Simulation summary

We ran r²SCAN+rVV10 on the reaction C2H2(g) → C2H2* (addition to dangling bonds; one C atom bonds to each site) at two neighbouring atoms of a step's edge (bare Si and bare Si) on stepped 4H-SiC(000-1) surface with bilayer steps, H-terminated except at the reaction site (2.62 nm² surface cell) and found that its bond length d_C–Si in the reaction product (shorter of two new bonds) is 1.92 angstrom and its interatomic distance of the longer of the two new C-Si bonds after the reaction is 1.92 angstrom.